Calculated properties

| Formula | Case | Theory | Remark | Reacting H···C separation at the transition state [Å] | Reacting Ru···O separation at the transition state [Å] | Reacting O···H separation at the transition state [Å] | Shortest reacting Ru–C distance at the TS (of 5) [Å] | d(Ru–C)_TS, longest of 5 reacting pairs [Å] |
|---|---|---|---|---|---|---|---|---|
| amorphous SiO<sub>2</sub> with 4.1×10¹⁴ OH/cm² | reaction O-H* + RuCp2 → O-Ru(C5H5)* + CpH (RuCp2 = bis(cyclopentadienyl)ruthenium) at a full inhibitor layer of acetic acid (bound by AcOH + OH* → C2H3O2* + H2O; 3.4 per nm²), surface cell area 1.45 nm² | r²SCAN+rVV10 | an unconfirmed saddle; one patch of a glass that a learned potential made; the slab has a lower form | 1.47 | 2.43 | 1.20 | 2.32 | 3.64 |